* interstitial H in a-InGaZnO4 at a reduced density of 4.75 g/cm³, averaged over samples: HSE06 (relaxed in HSE06) + transition-state theory with r2SCAN prefactors (remark: a learned potential made the glass; the activation energy is too high, to judge by measurements) log10 of the defect's diffusivity in cm²/s (charge +1, at 100 °C) -20.5, log10 of the defect's diffusivity in cm²/s (charge +1, at 200 °C) -16.5, log10 of the defect's diffusivity in cm²/s (charge +1, at 300 °C) -14.0, log10 of the defect's diffusivity in cm²/s (charge +1, at 400 °C) -12.1